First-principles data

an isolated pair of neutral Ru and Xe atoms, lowest electronic state found, relative to the separate atoms by scalar-relativistic ωB97M-V (remark: not checked against measurements) → interaction energy (1.4 Å apart) 51.29 eV, interaction energy (1.5 Å apart) 33.89 eV, interaction energy (1.6 Å apart) 22.50 eV, interaction energy (1.8 Å apart) 9.541 eV, interaction energy (2 Å apart) 3.793 eV, interaction energy (2.2 Å apart) 1.332 eV
pair of neutral Sr and Sb atoms in vacuum, lowest electronic state found, relative to the separate atoms by scalar-relativistic MP2 (remark: not checked against measurements) → interaction energy (1.5 Å apart) 37.67 eV, interaction energy (1.6 Å apart) 26.25 eV, interaction energy (1.8 Å apart) 12.89 eV, interaction energy (2 Å apart) 6.248 eV, interaction energy (2.2 Å apart) 2.731 eV, interaction energy (2.4 Å apart) 1.074 eV
pair of neutral Rb and Y atoms in vacuum, lowest electronic state found, relative to the separate atoms by scalar-relativistic PBE0 (remark: not checked against measurements) → interaction energy (0.7 Å apart) 718.4 eV, interaction energy (0.8 Å apart) 456.2 eV, interaction energy (0.9 Å apart) 301.6 eV, interaction energy (1 Å apart) 203.1 eV, interaction energy (1.1 Å apart) 139.5 eV, interaction energy (1.2 Å apart) 96.73 eV
pair of neutral Ir and Bi atoms in vacuum, lowest electronic state found, relative to the separate atoms by scalar-relativistic LDA (remark: not checked against measurements) → interaction energy (0.45 Å apart) 8262.9 eV, interaction energy (0.5 Å apart) 5746.9 eV, interaction energy (0.6 Å apart) 3017.0 eV, interaction energy (0.7 Å apart) 1701.3 eV, interaction energy (0.8 Å apart) 1000.1 eV, interaction energy (0.9 Å apart) 608.4 eV